Calculations on Ca4Mn3O3(BO3)3(CO3) [P63] with r²SCAN+U yield a mean Bader charge (Ca) of 1.64 e, a mean Bader charge (Mn) of 1.84 e, a mean Bader charge (B) of 2.41 e, a mean Bader charge (C) of 2.33 e and a mean Bader charge (O) of -1.44 e.
Calculations on Tl5NpS4 [C2/m] with r²SCAN+rVV10 yield a mean Bader charge (Tl) of 0.50 e, a mean Bader charge (Np) of 1.89 e and a mean Bader charge (S) of -1.09 e.
Calculations on Ti2Hf4C3Sb3 [C2/c] with DFT (r2SCAN) yield a mean Bader charge (Hf) of 1.70 e, a mean Bader charge (Ti) of 1.50 e, a mean Bader charge (C) of -2.22 e and a mean Bader charge (Sb) of -1.04 e.
With DFT (r2SCAN), we obtain for Ni2ZnSi (nickel zinc silicide) [Fm-3m] a mean Bader charge (Ni) of -0.30 e, a mean Bader charge (Zn) of 0.40 e and a mean Bader charge (Si) of 0.20 e.
Calculations on intermetallic ZrVPt6 [P4/mmm] with DFT (r2SCAN) yield a mean Bader charge (Zr) of 1.95 e, a mean Bader charge (V) of 1.41 e and a mean Bader charge (Pt) of -0.56 e.
With DFT (r2SCAN), we obtain for intermetallic Fe2Co2Al7 [C2/m] a mean Bader charge (Fe) of -2.97 e, a mean Bader charge (Co) of -2.37 e and a mean Bader charge (Al) of 1.53 e.
With DFT (r2SCAN), we obtain for intermetallic Ni2NbAl [Fm-3m] a mean Bader charge (Ni) of -1.28 e, a mean Bader charge (Nb) of 1.11 e and a mean Bader charge (Al) of 1.45 e.
With r²SCAN+rVV10, we obtain for ordered FrBr0.8Cl0.2 [Immm] a mean Bader charge (Fr) of 0.85 e, a mean Bader charge (Br) of -0.84 e and a mean Bader charge (Cl) of -0.87 e.
With DFT (r2SCAN), we obtain for CsZn2AsH2 [Cmcm] a mean Bader charge (Cs) of 0.80 e, a mean Bader charge (Zn) of 0.59 e, a mean Bader charge (As) of -1.05 e and a mean Bader charge (H) of -0.46 e.
With DFT (r2SCAN), we obtain for V2Pd8Sb [C2/m] a mean Bader charge (V) of 1.20 e, a mean Bader charge (Pd) of -0.37 e and a mean Bader charge (Sb) of 0.58 e.
Calculations on C2H10ClFeN6O3S2 [P-1] with r²SCAN+rVV10 yield a mean Bader charge (Fe) of 1.14 e, a mean Bader charge (C) of 1.12 e, a mean Bader charge (O) of -0.70 e, a mean Bader charge (N) of -0.86 e, a mean Bader charge (H) of 0.51 e and a mean Bader charge (S) of -0.23 e.
With DFT (r2SCAN), we obtain for intermetallic Ca8Pt2Bi [C2/m] a mean Bader charge (Ca) of 1.18 e, a mean Bader charge (Pt) of -3.53 e and a mean Bader charge (Bi) of -2.38 e.
Calculations on ordered Hf0.3Zr0.7 [Immm] with DFT (r2SCAN) yield a mean Bader charge (Hf) of -0.70 e and a mean Bader charge (Zr) of 0.30 e.
Calculations on PrHg [Pm-3m] with DFT (r2SCAN) yield a mean Bader charge (Pr) of 1.29 e and a mean Bader charge (Hg) of -1.29 e.
With DFT (r2SCAN), we obtain for intermetallic La2Y3Rh2 [C2/m] a mean Bader charge (La) of 0.72 e, a mean Bader charge (Y) of 1.09 e and a mean Bader charge (Rh) of -2.35 e.
With r²SCAN+rVV10, we obtain for Sr2Ag3InSb4 (strontium silver indium antimonide) [P-4m2] a mean Bader charge (Sr) of 1.47 e, a mean Bader charge (Ag) of -0.27 e, a mean Bader charge (In) of 0.26 e and a mean Bader charge (Sb) of -0.59 e.